Simulation summary

Calculations on ScPt [Cmcm] with r2SCAN yield a calculated band gap with spin-orbit coupling of 0.00 eV. As measured, ScPt (CsCl type, Pm-3m) has a band gap of 0 eV (a metal, no gap).

Calculations on FePd5Au2 [I4/mmm] with r2SCAN yield a calculated band gap with spin-orbit coupling of 0.00 eV.

Calculations on La3IrC4 [C2/m] with r2SCAN yield a calculated band gap with spin-orbit coupling of 0.00 eV.

With r²SCAN+rVV10, we obtain for Ag5Os2Cl12 [P-1] a calculated band gap with spin-orbit coupling of 0.00 eV.

Calculations on Pd2Ag4Au3 [C2/m] with r2SCAN yield a calculated band gap with spin-orbit coupling of 0.00 eV.

With r2SCAN, we obtain for NpNiSi3 [I4mm] a calculated band gap with spin-orbit coupling of 0.00 eV.

With r2SCAN, we obtain for La2AuZn16 [R3m] a calculated band gap with spin-orbit coupling of 0.00 eV.

Calculations on orthorhombic La2Ni2Sn [Cmmm, No. 65] with r2SCAN yield a calculated band gap with spin-orbit coupling of 0.00 eV.

With HSE06, we obtain for tetragonal CaP2Sn2Sr [P4mm, No. 99] a calculated band gap with spin-orbit coupling of 0.00 eV.

Calculations on monoclinic B2Nb2W3 [C2/m, No. 12] with r2SCAN yield a calculated band gap with spin-orbit coupling of 0.00 eV.

With r2SCAN, we obtain for orthorhombic Al5Co6W [Cmmm, No. 65] a calculated band gap with spin-orbit coupling of 0.00 eV.

Calculations on tetragonal CrTiW6 [P4/mmm, No. 123] with r2SCAN yield a calculated band gap with spin-orbit coupling of 0.00 eV.

Calculations on monoclinic K2PuTe4U [P2/m, No. 10] with r²SCAN+rVV10 yield a calculated band gap with spin-orbit coupling of 0.00 eV.

Calculations on orthorhombic Au2BaInSe4 [I222, No. 23] with r²SCAN+rVV10 yield a calculated band gap with spin-orbit coupling of 0.00 eV.

With r2SCAN, we obtain for orthorhombic SnZn2 [Cmcm, No. 63] a calculated band gap with spin-orbit coupling of 0.00 eV.

Calculations on tetragonal Ca2Ge4Ir3Rh [P-4m2, No. 115] with r2SCAN yield a calculated band gap with spin-orbit coupling of 0.00 eV.